Computed values

Q: What does HSE06 give for an interstitial potassium atom (Kᵢ) in 2H-molybdenum(IV) sulfide?
A: The nearest-neighbour K–S distance, charge state +1 is 2.65 Å.